Computed values

[r²SCAN] CHf3N2 [C2/m, #12], C2/m order with 39% unlike pairs: average DOS within approximately ±0.4 eV of the Fermi level = 0.236 states/eV per atom, energy relative to the C2/m ordering with 44% unlike pairs = 6.894 meV atom⁻¹
[PBEsol] BiLi2NbO6 [R3, #146]: electron effective mass m* = 0.75 m0
[PET-OMat-S (machine-learned potential)] HfSi4TaTi2 [Pmmm, #47], at 3 GPa: atomic volume = 15.4 A^3/atom
[PBEsol] AlBN5Sc3 [Cm, #8]: enthalpy of formation = -1.39 eV atom⁻¹
[rigid-ion Morse (force field)] Fe2O3 [R-3c], +2% uniaxial strain along [11-20], other dimensions held: elastic strain energy = 4.474 meV atom⁻¹, uniaxial stress (tension positive) = 7.451 GPa
[RPBE] HfZr3 [P-6m2, #187]: atomic volume = 23.7 A^3/atom
[PBEsol] INW, ultrathin sheet, on the lattice of WNBr: average DOS within approximately ±0.2 eV of the Fermi level = 0.392 states/eV per atom
[PET-MAD-S 1.6 (machine-learned potential)] Li2Bi2Se3S [Imm2]: enthalpy of formation = -0.81 eV atom⁻¹